| crystal | system | method | remark | passivation energy relative to Cl₂ molecules (negative if exothermic) with the Fermi level at Si midgap [eV] | energy of passivation by HCl with elimination of 1/2 H₂ (EF midway between the Si VBM and CBM, negative if exothermic) [eV] |
|---|---|---|---|---|---|
| N dangling bond (backed by two Si) with added Cl near the interface of nitrided SiO2 on Si(001) | depth in a-SiO₂ = 2.0 Å, relative to interface 2 | HISS | one site in one model; the site was built around H, so may be tight; a lower structure may be missing; not checked against measurements | 0.48 | 1.50 |